Calculated properties

isolated Ir adatom on Cu(111) under 3% biaxial compressive strain by RPBE (remark: not checked against measurements) => hopping barrier along the easiest diffusion direction 0.103 eV